According to rev-vdW-DF2, HfTe4 in No. 129 has a density ρ of 7.95 g/cm^3, an energy relative to the most stable decomposition products of 177 meV per atom and a density of states at the Fermi level of 0.37 per eV per atom.
According to DFT-r2SCAN, Cs2W2O7 in No. 15 has a density ρ of 5.07 g/cm^3, an energy relative to the most stable decomposition products of 62 meV per atom and a cohesive energy E_c of 5.71 eV per atom.
At the DFT-r2SCAN level, Mg3Ti5C2O4 in No. 166 shows a density ρ of 4.37 g/cm^3, an energy relative to the most stable decomposition products of 68 meV per atom, a cohesive energy E_c of 5.90 eV per atom and a density of states at the Fermi level of 0.27 per eV per atom.
At the r²SCAN+rVV10 level, RhPoBr in No. 12 shows a density ρ of 8.39 g/cm^3, an energy relative to the most stable decomposition products of -37 meV per atom and a cohesive energy E_c of 3.67 eV per atom.
According to DFT-r2SCAN, tI32-BaGe3 has a density ρ of 5.99 g/cm^3, an energy relative to the most stable decomposition products of 142 meV per atom, a cohesive energy E_c of 3.75 eV per atom and a density of states at the Fermi level of 0.40 per eV per atom.
At the r²SCAN+rVV10 level, LaZnSb2 in No. 129 shows a density ρ of 7.12 g/cm^3, an energy relative to the most stable decomposition products of 66 meV per atom, a cohesive energy E_c of 3.64 eV per atom and a density of states at the Fermi level of 0.36 per eV per atom.
According to r²SCAN+rVV10, CsNaPdP2 in No. 63 has a density ρ of 4.33 g/cm^3 and a cohesive energy E_c of 3.31 eV per atom.
At the DFT-r2SCAN level, NaAlSi2S6 in Cc shows a density ρ of 2.11 g/cm^3 and a cohesive energy E_c of 4.21 eV per atom.